DFT results

| compound | case | functional | center-to-ligand d_min(Co–C) [Å] | longest center-to-ligand Co–C distance [Å] | Co–O separation [Å] | angle between the Co–Cp centroid vector and the Co–O bond [deg] |
|---|---|---|---|---|---|---|
| gaseous CoCp(thf)⁺ | quartet, cation of: (cyclopentadienyl)(tetrahydrofuran)cobalt | ωB97X-D3(BJ) | 2.114 | 2.236 | 1.931 | 148 |